Calculated properties

thermal ALD of Ni on Ni(111) from Ni(EtCp)2, then CH3CH2I, then H2, doses: 10 Pa for 2 s then 100 Pa for 10 s then 100 Pa for 10 s, with 5 s purges | a mean-field microkinetic model on optB88-vdW//rev-vdW-DF2 (worse than guessing on published processes) (remark: this model missed its lab check; the model has no sink for the precursor's carbon, so any that stays limits growth; no growth of Ni, with solid C favoured; that may be false, as this functional puts deposition too far uphill) | net number of Ni atoms deposited per unit area per cycle at 100 °C: 0.00 atoms/nm² | net number of Ni atoms deposited per unit area per cycle at 200 °C: 0.00 atoms/nm² | net number of Ni atoms deposited per unit area per cycle at 300 °C: 0.00 atoms/nm²